monoclinic Ta$_{4}$W$_{4}$Mo$_{3}$ (C2/m), (100) facet, 14.3 Å film by DFT (r2SCAN) → mean density of states in a window of roughly ±0.2 eV centred on E$_{F}$ 0.704 states/eV per atom
Ag8Al (I4/mmm), (100) surface, 4.3 Å film by hybrid DFT (HSE06) (remark: doubtful) → mean density of states in a window of roughly ±0.2 eV centred on E$_{F}$ 0.188 states/eV per atom
hexagonal Y$_{3}$NiCu$_{2}$Al$_{3}$ (P$\bar{6}$2m) by DFT (LDA) → mean density of states in a window of roughly ±0.2 eV centred on E$_{F}$ 0.788 states/eV per atom
hexagonal Hf$_{2}$PdP$_{2}$ (P6$_{3}$/mmc) by DFT (PBEsol) → mean density of states in a window of roughly ±0.2 eV centred on E$_{F}$ 0.161 states/eV per atom, G$_{H}$ 64.76 GPa, polycrystalline Young's modulus (Hill) 172.6 GPa, elastic tensor component C$_{11}$ 272.3 GPa, elastic tensor component C$_{12}$ 182.8 GPa, elastic tensor component C$_{13}$ 118.0 GPa